Crystal, Space group, Case, Method, Remark, Result
adsorbate-free Co (0001) facet, -, "surface Co atom (bonded to 9 Co, and to O of the adsorbate; 0.1 Å above the adsorbate-free surface's top heavy atom; one of 2 alike) beside the adsorbed product of the step OMe* → O* + CH3* (earlier: OMe is adsorbed alone), 1.19 nm⁻² coverage", r2SCAN+rVV10, the product may have lower forms, shortest bond length Co-Co 2.43 Å; longest bond length Co-Co 2.56 Å; bond length Co-O (to the adsorbate) 1.84 Å
"P-substituted GaAs (F-43m, 1.56% P occupancy on the As site, 3.4×10²⁰ cm⁻³)", -, "periodically repeated neutral dopants, lattice constants fixed at the undoped r2SCAN values", r²SCAN, not checked against measurements, computed change in the band gap from the dopants' lattice strain alone 0.015 eV
"freestanding (011)-oriented ZrO₂ thin film 8 cation layers thick, cut from the ferroelectric orthorhombic Pca2_1 phase", -, "polar axis c, with 1 × (O added as a peroxide) on each face per 38 Å² cell, faces named by its polarization as cut", r2SCAN on r2SCAN+rVV10 geometries, "not checked against measurements; the film left that phase as it relaxed, and what it became depends on the search; the bare film is only metastable", "energy change from the bare film (per O added as a peroxide, taking up O2, negative if favorable) -0.734 eV"
the gas-phase dissociative electron attachment e⁻ + NbCl5(NHMe2) → NbCl5⁻ + HNMe2, -, -, B2GP-PLYP-D3(BJ)//ωB97X-D3(BJ), not checked against measurements, thermochemical threshold energy at 0 K -1.79 eV
a-InZnO (In:Zn = 1:1), -, "O atom (bonded to 4 In; 2.74 Å from the defect) at interstitial H (charge -1; as H on metal; nearest metals In at 1.9 Å, Zn at 2.0 Å, In at 2.2 Å, In at 3.0 Å and In at 3.4 Å)", r²SCAN, "not checked against measurements; a learned potential made the glass; usually not the lowest form at this charge; includes a lasting rearrangement of the glass; without the cell's charged background, about 0.2 eV higher per unit of positive charge; with the core hole its sign may differ", initial-state O 1s binding-energy shift (relative to its element's mean in the defect-free film) 0.12 eV; initial-state O 1s binding-energy shift (relative to the same atom without the defect) 0.05 eV
abstraction reaction WCl₅ + GeH₃ → WCl₄ + GeH₃Cl in the gas phase, -, -, r2SCAN-D4//ωB97X-D3(BJ), the same calculation in ωB97M-V missed its lab check on transition metals' reaction enthalpies; strong spin-orbit coupling is left out, reaction enthalpy at 298 K -130.2 kJ/mol
O vacancy near the a-Al₂O₃/SnO(001) interface, -, "3-coordinated site (all Al) in amorphous Al₂O₃, 4.9 Å away from interface 2", HSE06+D3(BJ), one site in one model; one charge is only metastable; a lower structure may be missing; this method missed its lab check; includes rebonding, mass-weighted displacement ΔQ between the charge states (+2/+1) 13.0 amu^½ Å
a-InGaO (In:Ga = 1:2), -, "Ga atom (bonded to 4 O; 3.52 Å from the defect) at an O vacancy (charge +2; the missing O was bonded to 2 Ga; nearest metals Ga at 2.2 Å, Ga at 2.7 Å, Ga at 2.9 Å, In at 3.4 Å and In at 3.5 Å)", LAK on r2SCAN geometries, such values missed their lab check; a learned potential made the glass, quadrupole coupling C_Q of ⁷¹Ga -15.5 MHz
amorphous In-Ga-Zn oxide (In:Ga:Zn = 4:2:3), -, "Ga atom (bonded to 4 O; 3.54 Å from the defect) at an O vacancy holding one H (charge -1; as H on metal; the missing O was bonded to 2 In and 2 Zn; nearest metals In at 1.7 Å, In at 2.1 Å, Zn at 2.3 Å, Zn at 2.3 Å and In at 3.2 Å)", HSE06 on r2SCAN geometries, "such values missed their lab check; a learned potential made the glass; metals trap two of the electrons, and in HSE06 such forms are almost never as stable as charge +1", quadrupole coupling C_Q of ⁷¹Ga 16.5 MHz
gas-phase dissociative ionization e⁻ + W(CO)5(PMe3) → W(CO)4(PMe3) + CO⁺ + 2 e⁻, -, -, B2GP-PLYP-D3(BJ)//ωB97X-D3(BJ), not checked against measurements, thermochemical threshold energy at 0 K 16.13 eV
4H-SiC, P63mc, "Au on Si's site, 4H polytype, charge -2, spin 1/2, on the hexagonal site of Si, about Cs symmetry, nucleus: Si with 4 C at 1.82 to 1.90 Å, 3.1 Å from the atom with the most spin, mean of 4 alike", HSE, -, net spin on the atom (in its Voronoi cell) 0.002 electrons; net s spin on the atom (in its PAW sphere) -0.001 electrons; net p spin on the atom (in its PAW sphere) -0.003 electrons; net d spin on the atom (in its PAW sphere) 0.004 electrons
the aqueous cleavage of the Si-N bond of Si(OH)3-NHSi(OH)3 (a cluster model of silicon nitride) by F⁻ with NH4⁺, -, "3 further explicit waters, etchant at 1 mol/L, its parts already together, associative path", LC-ωPBE-D3(BJ)/SMD//B3LYP-D4, this method missed its lab check, Gibbs energy of the product complex relative to the separated reactants (25 °C) -15.4 kJ/mol
near-interface arsenic vacancy in the HfO₂/In-terminated InAs(001) stack, -, "at 5.0 Å into InAs off interface 1, the cation-terminated InAs (001) upper face bordering HfO₂, with bonds to 4 In", r²SCAN, one site in one model; shallow levels aren't counted, stable charge across the gap of InAs 1 e
dissociation of adsorbed CH₃CH₂CH₃ into adsorbed CH₃CH₂CH₂ and H on Ir(100), -, -, optB88-vdW//rev-vdW-DF2, the same calculation in rev-vdW-DF2 missed its lab check, activation barrier from the adsorbed reactant 0.47 eV; energy of the transition state relative to the gas-phase reactant -0.05 eV
a-InZnO (In:Zn = 5:1), -, "O atom (bonded to 3 In; to 4 In without the defect; 2.21 Å from the defect) at an O vacancy (charge +2; the missing O was bonded to 4 In; nearest metals In at 2.3 Å, In at 2.7 Å, In at 2.7 Å, In at 2.9 Å and In at 3.5 Å)", r²SCAN, "not checked against measurements; a learned potential made the glass; includes a lasting rearrangement of the glass; without the cell's charged background, about 0.2 eV higher per unit of positive charge; with the core hole its sign may differ", initial-state O 1s binding-energy shift (relative to its element's mean in the defect-free film) 0.16 eV; initial-state O 1s binding-energy shift (relative to the same atom without the defect) -0.24 eV
adsorbed CH₂CHCO on Ni(111), -, -, rev-vdW-DF2, -, shortest bond from adsorbate C to surface Ni 1.92 Å; shortest bond from adsorbate O to surface Ni 1.97 Å; longest C-H bond length within the adsorbate 1.14 Å; C-C bond length within the adsorbate 1.45 Å; C-O bond length within the adsorbate 1.29 Å
amorphous In-Ga-Zn oxide (In:Ga:Zn = 1:4:1), -, "O atom (bonded to 2 Ga and 1 Zn at 1.87 to 2.04 Å), defect-free, quenched sample 5", HSE06 on r2SCAN geometries, such values missed their lab check; a learned potential made the glass, quadrupole coupling C_Q of ¹⁷O -3.54 MHz
S absorbed interstitially just under the Sc-terminated ScSi(010) surface, -, "c < a < b, 1.7 S nm⁻², lowest-energy position down to 2.15 Å below the surface", rev-vdW-DF2, "run without spin, though it may be magnetic; metastable, as a structure with a displaced host atom lies over 1 eV lower", vibrational frequency of S in the fixed host (lowest of three modes) 300 cm⁻¹; vibrational frequency of S in the fixed host (middle of three modes) 339 cm⁻¹; vibrational frequency of S in the fixed host (highest of three modes) 389 cm⁻¹
reaction Ni(acac)2* → Ni(CH3C(O)CC(CH3)O)(acac)* + H* on Al/Ni-terminated NiAl(110) precovered with 11.0 H per nm², -, "1.64 nm² cell, acac: acetylacetonate", harmonic transition-state theory on RPBE//rev-vdW-DF2, "may be too fast, as any rise to the separated fragments isn't counted", "log10 of the reaction probability per collision from the gas (300 °C, if the layer doesn't block it) -33.8"
alpha-quartz SiO2, P3221, "Ga on Si's site next to interstitial Li, charge -1, spin 1/2, about C1 symmetry, nucleus: O with 1 Si at 1.57 Å and 1 Ga at 1.85 Å, 1.85 Å from the atom with the most spin", HSE, this charge is never the stable one, net p spin on the atom (in its PAW sphere) 0.026 electrons
H_i in a-In-Y-O (In:Y = 5:1), -, mean of the values at the individual sites, DD-PBE0 + transition-state theory with r2SCAN prefactors, "a learned potential made the glass; not checked against measurements; leaves out hops that are too fast for the theory, which lowers the mean", "log10 of the lowest-barrier hop's rate per second (charge +1, the proton moves to another O, at 400 °C) 8.1"
grain-boundary diffusion of C in the bcc Mo Σ13 (431)[-111] symmetric tilt boundary, -, -, RPBE, the same calculation in r2SCAN missed its lab check, segregation energy from its most stable site in bulk Mo (negative if bound) -1.58 eV
zincblende zinc sulfide, -, "defect pair of a H interstitial and a substitutional Ag impurity at the Zn site, charge 0, atom: Ag with 1 H at 2.01 Å and 3 S at 2.42 Å, part of the defect", r2SCAN ΔSCF, "such values missed their lab check, which had only other elements", core-level Ag 3d binding-energy shift (relative to Ag on Zn's site at charge -1) 1.28 eV; initial-state part of the Ag 3d shift (relative to Ag on Zn's site at charge -1) 1.34 eV; final-state (screening) part of the Ag 3d shift (relative to Ag on Zn's site at charge -1) -0.06 eV
a-InGaO (In:Ga = 1:5), -, "O atom (bonded to 3 Ga; 2.92 Å from the defect) at an O vacancy holding one H (charge +1; as H on metal; the missing O was bonded to 1 In and 2 Ga; nearest metals Ga at 1.7 Å, In at 2.2 Å, Ga at 2.8 Å, Ga at 3.0 Å and Ga at 3.3 Å)", r²SCAN, "not checked against measurements; a learned potential made the glass; includes a lasting rearrangement of the glass; without the cell's charged background, about 0.2 eV higher per unit of positive charge; with the core hole its sign may differ", initial-state O 1s binding-energy shift (relative to its element's mean in the defect-free film) -0.02 eV; initial-state O 1s binding-energy shift (relative to the same atom without the defect) -0.09 eV